DFT results

* fergusonite neodymium niobate: r2SCAN meta-GGA formation energy -3.4 eV per atom